Simulation summary

* reaction HI(g) → I(g) + H(g): B2GP-PLYP-D3(BJ)//ωB97X-D3(BJ) (remark: not checked against measurements) bond dissociation energy at 0 K 2.87 eV
* gas-phase dissociation WF6(NMe3) → WF5(NMe3) + F: r2SCAN-D4//ωB97X-D3(BJ) (remark: not checked against measurements) bond dissociation energy at 0 K 4.22 eV
* the gas-phase dissociation SOF2 → SF2 + O: ωB97M-V//ωB97X-D3(BJ) (remark: not checked against measurements) bond dissociation energy at 0 K 5.49 eV
* gas-phase dissociation GeMeF3 → GeF3 + CH3: r2SCAN-D4//ωB97X-D3(BJ) (remark: not checked against measurements) bond dissociation energy at 0 K 3.39 eV
* cleavage of the InHCl–F bond in gas-phase InHFCl: ωB97M-V//ωB97X-D3(BJ) (remark: not checked against measurements) bond dissociation energy at 0 K 4.80 eV
* the gas-phase dissociation ZrCpCl2 → ZrCpCl + Cl: ωB97M-V//ωB97X-D3(BJ) (remark: not checked against measurements) bond dissociation energy at 0 K 5.18 eV
* reaction ClO(g) → O(g) + Cl(g): r2SCAN-D4//ωB97X-D3(BJ) (remark: not checked against measurements) bond dissociation energy at 0 K 2.95 eV
* the gas-phase dissociation CoCl(NH2) → CoCl + NH2: ωB97M-V//ωB97X-D3(BJ) (remark: not checked against measurements) bond dissociation energy at 0 K 3.28 eV
* cleavage of the SiH–Br bond in gas-phase SiHBr: PBE0-D3(BJ)//ωB97X-D3(BJ) (remark: not checked against measurements) bond dissociation energy at 0 K 3.75 eV
* the gas-phase dissociation RhF2(OH) → RhF2 + OH: r2SCAN-D4//ωB97X-D3(BJ) (remark: not checked against measurements) bond dissociation energy at 0 K 2.49 eV
* the gas-phase dissociation MoPhF5 → MoF5 + Ph: B2GP-PLYP-D3(BJ)//ωB97X-D3(BJ) (remark: not checked against measurements) bond dissociation energy at 0 K 1.65 eV
* gas-phase dissociation YMe3 → YMe2 + CH3: PBE0-D3(BJ)//ωB97X-D3(BJ) (remark: not checked against measurements) bond dissociation energy at 0 K 2.69 eV
* gas-phase dissociation GaMe → Ga + CH3: ωB97M-V//ωB97X-D3(BJ) (remark: not checked against measurements) bond dissociation energy at 0 K 2.67 eV
* gas-phase dissociation MoO(Me-amd) → Mo(Me-amd) + O, Me-amd: N,N'-dimethylacetamidinato: B2GP-PLYP-D3(BJ)//ωB97X-D3(BJ) (remark: not checked against measurements) bond dissociation energy at 0 K 7.39 eV
* reaction Ni(C2H4)(CO)3(g) → Ni(CO)3(g) + C2H4(g): r2SCAN-D4//ωB97X-D3(BJ) (remark: not checked against measurements) bond dissociation energy at 0 K 0.89 eV
* gas-phase dissociation AlMe3(AsH3) → AlMe2(AsH3) + CH3: PBE0-D3(BJ)//ωB97X-D3(BJ) (remark: not checked against measurements) bond dissociation energy at 0 K 3.39 eV
* the gas-phase dissociation SnCl4 → SnCl3 + Cl: r2SCAN-D4//ωB97X-D3(BJ) (remark: not checked against measurements) bond dissociation energy at 0 K 3.46 eV
* the gas-phase dissociation GaH2(NHtBu) → GaH2 + NHtBu: B2GP-PLYP-D3(BJ)//ωB97X-D3(BJ) (remark: not checked against measurements) bond dissociation energy at 0 K 3.80 eV
* the gas-phase dissociation Bi(vinyl) → Bi + C2H3: ωB97M-V//ωB97X-D3(BJ) (remark: not checked against measurements) bond dissociation energy at 0 K 2.19 eV
* reaction MoOCl(OH)(g) → MoOCl(g) + OH(g): PBE0-D3(BJ)//ωB97X-D3(BJ) (remark: not checked against measurements) bond dissociation energy at 0 K 4.45 eV
* the gas-phase dissociation Mg(OH)(OiPr) → Mg(OH) + OiPr: ωB97M-V//ωB97X-D3(BJ) (remark: not checked against measurements) bond dissociation energy at 0 K 4.13 eV
* gas-phase dissociation SiMe2F(NHSiMe3) → SiMe2(NHSiMe3) + F: r2SCAN-D4//ωB97X-D3(BJ) (remark: not checked against measurements) bond dissociation energy at 0 K 6.78 eV
* gas-phase dissociation GeH2(py) → GeH(py) + H, py: pyridine: CCSD(T)//ωB97X-D3(BJ) (remark: not checked against measurements) bond dissociation energy at 0 K 2.92 eV
* cleavage of the VCl2I–Cl bond in gas-phase VCl3I: CCSD(T)//ωB97X-D3(BJ) (remark: not checked against measurements; some of this molecule's thresholds have a large triples correction) bond dissociation energy at 0 K 3.28 eV